DFT results

With r²SCAN on HSE06 geometries, we obtain for Nb on Hf's site next to S on O's site in monoclinic HfO2 [P21/c] (charge -1, spin 1, on the O site with 3 Hf at a mean 2.08 Å, about C1 symmetry) a net spin on all the Hf atoms of 0.15 electrons, a net spin on all the Nb atoms of 1.39 electrons, a net spin on all the O atoms of 0.41 electrons and a net spin on all the S atoms of 0.05 electrons.